Formula  Symmetry  Case  Method  Result
PtPd$_{3}$V$_{4}$  Fmm2  -  MACE-MPA-0 (machine-learned potential)  cell volume per atom 14.3 Å^3/atom
Mg$_{3}$Co$_{2}$  P-3m1  with the lattice vectors of Co$_{2}$In$_{3}$  PBEsol+SOC  near-Fermi-level density of states (DOS, window half-width ≈ 0.2 eV) 1.280 states/eV per atom; highest spin magnetic moment among all atomic sites 1.126 Bohr magnetons; largest magnitude of the atomic orbital moment μ$_{L}$ 0.112 Bohr magnetons
Zn$_{3}$Hg$_{2}$S$_{2}$Te$_{3}$  R3m  +1.5% uniaxial strain parallel to [1-100]  Stillinger-Weber (force field)  E(ε) − E(0) 1.153 meV per atom; σ$_{uniaxial}$ (tensile > 0) 0.918 GPa
NiCuRu$_{4}$  P3m1  -  LDA  near-Fermi-level density of states (DOS, window half-width ≈ 0.2 eV) 0.998 states/eV per atom
Be$_{3}$HgS$_{3}$Se  Pmm2  -  PBEsol  E$_{form}$ -0.74 eV per atom
brookite titanium(IV) oxide  -  +3.38% shear deformation between [001] and [010]  r²SCAN  avg. NN distance r$_{NN}$ 1.887 Å; min. Ti–1NN distance 1.869 Å; d$_{max}$ from Ti to its first coordination shell 2.105 Å
BiPd$_{6}$As  R-3m  -  MS1  near-Fermi-level density of states (DOS, window half-width ≈ 0.2 eV) 0.618 states/eV per atom
TaBaP$_{2}$  R-3m  -  rev-vdW-DF2  theoretical band gap 0.00 eV
Nb4VRh5  P4/mmm  -  PBEsol  near-Fermi-level density of states (DOS, window half-width ≈ 0.2 eV) 0.895 states/eV per atom
TiCr2AlC2  P63/mmc  -  r²SCAN  near-Fermi-level density of states (DOS, window half-width ≈ 0.4 eV) 0.470 states/eV per atom; spin polarization near the Fermi level 39.65 %; highest spin magnetic moment among all atomic sites 2.091 Bohr magnetons
Ge5Se6  R-3m  on the lattice of Sn5Se6  rev-vdW-DF2  near-Fermi-level density of states (DOS, window half-width ≈ 0.4 eV) 0.490 states/eV per atom
PtHf$_{2}$Ge  P2$_{1}$/m  with the lattice vectors of Hf$_{2}$CoGe  HISS  theoretical band gap 0.00 eV